1. BeF4LiRb in No. 82: r2SCAN density 2.91 g/cm3, decomposition energy ΔE_d (compound minus competing phases) 79 meV/atom, atomization energy per atom 4.63 eV/atom
2. 4H-cadmium iodide in No. 186: r²SCAN+rVV10 density 5.65 g/cm3, decomposition energy ΔE_d (compound minus competing phases) -80 meV/atom, atomization energy per atom 2.12 eV/atom [expt.: density = 5.67 g/cm³; CdI2 (phase not stated): cohesive energy = 1.77 eV per atom]
3. ordered CoSe0.5S1.5 in No. 4: r2SCAN density 5.47 g/cm3, decomposition energy ΔE_d (compound minus competing phases) 22 meV/atom, atomization energy per atom 3.88 eV/atom, total density of states (TDOS) at E_F 0.27 per eV per atom
4. Ba2GaNbO6 in No. 225: r2SCAN density 6.76 g/cm3, decomposition energy ΔE_d (compound minus competing phases) -5 meV/atom, atomization energy per atom 5.98 eV/atom
5. AuGeLu in No. 216: r2SCAN density 11.28 g/cm3, decomposition energy ΔE_d (compound minus competing phases) 40 meV/atom, atomization energy per atom 4.66 eV/atom
6. Fe2O5P in No. 15: PBE+U density 3.97 g/cm3 [expt.: Fe2O5P (α, Pnma): density = 4.039 g/cm³ (single crystal)]
7. BaFe2S3 in No. 63: r2SCAN density 4.23 g/cm3, atomization energy per atom 4.61 eV/atom
8. NaS2Sc in No. 166: r²SCAN+rVV10 density 2.78 g/cm3, decomposition energy ΔE_d (compound minus competing phases) -176 meV/atom, atomization energy per atom 4.91 eV/atom
9. FeMn2O6Ta in No. 146: r2SCAN density 6.61 g/cm3, atomization energy per atom 5.93 eV/atom
10. BiCdO2Br in I4mm: r²SCAN+rVV10 density 7.66 g/cm3, decomposition energy ΔE_d (compound minus competing phases) 46 meV/atom
11. AlPd6Pt in No. 225: PBE density 11.83 g/cm3, atomization energy per atom 4.24 eV/atom, total density of states (TDOS) at E_F 1.31 per eV per atom
12. MgMn2NaTe4 in No. 82: PBE density 4.06 g/cm3, decomposition energy ΔE_d (compound minus competing phases) 120 meV/atom, atomization energy per atom 2.89 eV/atom, total density of states (TDOS) at E_F 0.56 per eV per atom
13. FMn6O12Sr in No. 1: r2SCAN density 3.75 g/cm3, atomization energy per atom 4.98 eV/atom
14. AlBCNiO6 in No. 148: r2SCAN density 3.97 g/cm3, decomposition energy ΔE_d (compound minus competing phases) 45 meV/atom, atomization energy per atom 6.05 eV/atom
15. Au2BiCd in No. 187: r2SCAN density 12.59 g/cm3, decomposition energy ΔE_d (compound minus competing phases) 26 meV/atom, atomization energy per atom 2.66 eV/atom, total density of states (TDOS) at E_F 0.30 per eV per atom
16. LaBe2Si2 in I4/mmm: r2SCAN density 4.40 g/cm3, atomization energy per atom 4.54 eV/atom, total density of states (TDOS) at E_F 0.40 per eV per atom
17. ordered Cs0.75Li0.25Pb in No. 160: PBE density 4.83 g/cm3, decomposition energy ΔE_d (compound minus competing phases) 71 meV/atom, atomization energy per atom 2.14 eV/atom
18. D023 zirconium trialuminide in No. 139: r2SCAN density 4.15 g/cm3, decomposition energy ΔE_d (compound minus competing phases) -70 meV/atom, atomization energy per atom 4.64 eV/atom, total density of states (TDOS) at E_F 0.24 per eV per atom [expt.: density = 4.1 g/cm³ (tetragonal)]
19. Be2H6Mg in No. 5: r2SCAN density 0.95 g/cm3, atomization energy per atom 2.72 eV/atom
20. Rb2CuMo2Br9 in R3m: r2SCAN density 4.15 g/cm3, decomposition energy ΔE_d (compound minus competing phases) 61 meV/atom, atomization energy per atom 3.10 eV/atom
21. Cd2CsSb3Zn2 in No. 194: r²SCAN+rVV10 density 5.79 g/cm3, decomposition energy ΔE_d (compound minus competing phases) 44 meV/atom, atomization energy per atom 2.12 eV/atom
22. CuZr2 in No. 194: r2SCAN density 7.06 g/cm3, decomposition energy ΔE_d (compound minus competing phases) 137 meV/atom, atomization energy per atom 5.08 eV/atom, total density of states (TDOS) at E_F 0.73 per eV per atom
23. SbTeTh2 in No. 166: r2SCAN density 9.25 g/cm3, decomposition energy ΔE_d (compound minus competing phases) 26 meV/atom, atomization energy per atom 5.32 eV/atom, total density of states (TDOS) at E_F 0.78 per eV per atom
24. L12 Rh3Ta: PBE density 13.80 g/cm3, decomposition energy ΔE_d (compound minus competing phases) -177 meV/atom, atomization energy per atom 6.94 eV/atom, total density of states (TDOS) at E_F 0.52 per eV per atom